ordered Ga0.4Al0.6Sb (space group No. 8), neutral point defect v(Sb) (site 4 of 5), 30-atom cell | PBE | average outward movement of the atoms coordinating the defect site: -0.294 Å | max. displacement of host atoms: 0.873 Å
Mg3Cd3SeTe5 (space group No. 156), neutral point defect v(Te) (site 1 of 5), 36-atom cell | PBE | average outward movement of the atoms coordinating the defect site: -0.446 Å | max. displacement of host atoms: 1.107 Å
NbW2C2N (space group No. 156), neutral point defect v(W) (next to 3 C and 3 N), 24-atom cell | LDA | average outward movement of the atoms coordinating the defect site: 0.101 Å | max. displacement of host atoms: 0.145 Å
Sc4GaAl3N8 (space group No. 6), neutral point defect v(N) (next to 2 Ga and 4 Sc), 32-atom cell | PBEsol | average outward movement of the atoms coordinating the defect site: 0.026 Å | max. displacement of host atoms: 0.074 Å
alpha-MnTe (space group P63/mmc), neutral Te vacancy, 36-atom cell | PBE | average outward movement of the atoms coordinating the defect site: 0.317 Å | max. displacement of host atoms: 0.365 Å
Cd2MgZnS3Te (space group No. 6), neutral point defect Cd(Zn), 32-atom cell | r²SCAN | average outward movement of the atoms coordinating the defect site: 0.165 Å | max. displacement of host atoms: 0.175 Å
Ge2BiSbTe5 (space group No. 8), neutral point defect v(Te) (site 2 of 5), 36-atom cell | PBEsol | average outward movement of the atoms coordinating the defect site: -0.091 Å | max. displacement of host atoms: 0.440 Å
BaSr2Ti3O9 (space group No. 123), neutral point defect v(Ti) (site 1 of 2), 30-atom cell | PBEsol | average outward movement of the atoms coordinating the defect site: 0.102 Å | max. displacement of host atoms: 0.188 Å
HInO2 (space group No. 31), neutral point defect v(H), 32-atom cell | PBE | average outward movement of the atoms coordinating the defect site: -0.009 Å | max. displacement of host atoms: 0.059 Å
Ga2AlAs2Sb (space group No. 156), neutral point defect Al(As) (next to 4 Ga), 24-atom cell | PBE | average outward movement of the atoms coordinating the defect site: 0.001 Å | max. displacement of host atoms: 0.055 Å
MnFe3F8 (space group No. 65), neutral point defect v(F) (site 1 of 3), 24-atom cell | PBEsol (remark: not the ground state) | average outward movement of the atoms coordinating the defect site: -0.398 Å | max. displacement of host atoms: 0.465 Å
ordered W0.5Mo0.5N (space group No. 156), neutral point defect v(N) (site 3 of 4), 32-atom cell | PBEsol | average outward movement of the atoms coordinating the defect site: -0.009 Å | max. displacement of host atoms: 0.063 Å
ordered Hf0.75Ti0.25N (space group No. 221), neutral point defect v(Ti), 32-atom cell | r²SCAN | average outward movement of the atoms coordinating the defect site: 0.102 Å | max. displacement of host atoms: 0.102 Å
HfNbAlC (space group No. 164), neutral point defect Hf(Nb), 32-atom cell | r²SCAN | average outward movement of the atoms coordinating the defect site: 0.015 Å | max. displacement of host atoms: 0.076 Å
zinc-blende CdTe (space group F-43m), neutral Cd-on-Te antisite, 32-atom cell | r²SCAN | average outward movement of the atoms coordinating the defect site: 0.005 Å | max. displacement of host atoms: 0.012 Å
Y2ScAlN4 (space group No. 166), neutral point defect Al(Sc), 32-atom cell | LDA | average outward movement of the atoms coordinating the defect site: -0.043 Å | max. displacement of host atoms: 0.044 Å
In5GaN6 (space group P3m1), neutral N vacancy (site 6 of 6), 36-atom cell | PBE | average outward movement of the atoms coordinating the defect site: -0.063 Å | max. displacement of host atoms: 0.093 Å
1T-PdTe2, neutral point defect v(Pd), 27-atom cell | PBEsol | average outward movement of the atoms coordinating the defect site: 0.169 Å | max. displacement of host atoms: 0.169 Å
Si3GeSn2 (space group No. 156), neutral point defect Si(Sn) (next to 3 Ge and 1 Si), 24-atom cell | PBEsol | average outward movement of the atoms coordinating the defect site: -0.159 Å | max. displacement of host atoms: 0.206 Å
ordered Ge1.5Si1.5N4 (space group No. 146), neutral point defect v(N) (next to 3 Ge), 28-atom cell | PBEsol | average outward movement of the atoms coordinating the defect site: -0.135 Å | max. displacement of host atoms: 0.135 Å
InGaAs2 (space group P1), neutral As vacancy (site 3 of 6), 24-atom cell | PBEsol | average outward movement of the atoms coordinating the defect site: -0.105 Å | max. displacement of host atoms: 0.570 Å
ordered Mo3Ga0.5Al0.5 (space group No. 200), neutral point defect Al(Ga), 32-atom cell | PBEsol | average outward movement of the atoms coordinating the defect site: 0.000 Å | max. displacement of host atoms: 0.004 Å
Si (space group No. 166), neutral point defect v(Si), under +1% of biaxial strain in the (111) plane, 32-atom cell | PBEsol | average outward movement of the atoms coordinating the defect site: -0.132 Å | max. displacement of host atoms: 0.202 Å
Bi3SbSTe5 (space group P1), neutral Te vacancy (site 5 of 5), 30-atom cell | PBE+D3(BJ) | average outward movement of the atoms coordinating the defect site: -0.149 Å | max. displacement of host atoms: 0.359 Å
Ti3CN2 (space group No. 164), neutral point defect v(C), 24-atom cell | r²SCAN | average outward movement of the atoms coordinating the defect site: 0.074 Å | max. displacement of host atoms: 0.075 Å
Zn2SnGeO6 (space group R3), neutral Sn vacancy, 40-atom cell | PBEsol | average outward movement of the atoms coordinating the defect site: 0.129 Å | max. displacement of host atoms: 0.473 Å
alpha-Mg3Sb2, neutral point defect v(Mg) (6-fold site), 45-atom cell | PBEsol | average outward movement of the atoms coordinating the defect site: 0.053 Å | max. displacement of host atoms: 0.092 Å
PbFCl (space group No. 59), neutral point defect v(Cl), under -2% of biaxial strain in the (100) plane, 24-atom cell | PBEsol | average outward movement of the atoms coordinating the defect site: -0.013 Å | max. displacement of host atoms: 0.046 Å
Al2InGa3N3P3 (space group No. 157), neutral point defect v(P) (next to 1 Al and 3 Ga), 36-atom cell | r²SCAN | average outward movement of the atoms coordinating the defect site: -0.090 Å | max. displacement of host atoms: 0.393 Å
NiAg2Al3 (space group No. 123), neutral point defect Al(Ni), 24-atom cell | PBE | average outward movement of the atoms coordinating the defect site: 0.112 Å | max. displacement of host atoms: 0.114 Å
RuO2 (space group No. 136), neutral point defect v(O), 24-atom cell | PBE | average outward movement of the atoms coordinating the defect site: 0.012 Å | max. displacement of host atoms: 0.056 Å
WPtS3Te (space group P3m1), neutral Pt-on-W antisite, 24-atom cell | rev-vdW-DF2 | average outward movement of the atoms coordinating the defect site: 0.046 Å | max. displacement of host atoms: 0.151 Å